crystal  case  theory  result
α-cristobalite SiO2(101) with 4.9 Q3 silanols (single Si-OH) per nm²  reaction O-HfI3* + H2O → O-HfI2(OH)* + HI (co-reactant's ligand exchange; following O-H* + HfI4 → O-HfI3* + HI; the grafted Hf is bonded to one O and one OH of the surface), surface cell area 1.63 nm²  r2SCAN+rVV10  difference in zero-point energy between the transition state and the adsorbed state -0.20 eV; difference in zero-point energy between the transition state and the separated reactants -0.09 eV; zero-point correction to E_ads before reaction 0.11 eV; zero-point vibrational energy (ZPVE) correction to the reaction energy between separated reactants and separated products -0.08 eV
Si(001)-(2×1):H surface with SB steps of the rebonded type, bare only at the reaction site  reaction H2Se(g) → SeH* + H* (dissociative adsorption) at two neighbouring rebonded atoms at a step's foot (bare Si and bare Si), surface cell area 4.73 nm²  r2SCAN+rVV10  difference in zero-point energy between the transition state and the adsorbed state 0.00 eV; difference in zero-point energy between the transition state and the separated reactants 0.01 eV; zero-point correction to E_ads before reaction 0.02 eV; zero-point energy correction to the reaction energy from the separated reactants to the product 0.08 eV